With DFT-HSE06, we obtain for a Moᵢ center in 3C-gallium(III) phosphide a Mo–Ga nearest-neighbour bond length for charge +2 of 2.53 Å, a Mo–Ga nearest-neighbour bond length for charge +1 of 2.50 Å and a Mo–Ga nearest-neighbour bond length for charge 0 of 2.49 Å.